First-principles data

Q: What does HSE06@PBE give for Al5P3As2 (space group Imm2)?
A: The calculated E_gap is 2.00 eV.

Q: What does HSE06@PBE give for a (100)-oriented orthorhombic Ga3Al2P4As surface (space group No. 44) (7.9 Å thick)?
A: The calculated E_gap is 2.02 eV.